Calculated properties

## In₂WN₄ (space group I4̄2d, tetragonal)
r²SCAN+rVV10 results
bulk modulus: 141 GPa

## La9BiP6S2 (space group P2/m)
r2SCAN results
formation energy: -1.93 eV/atom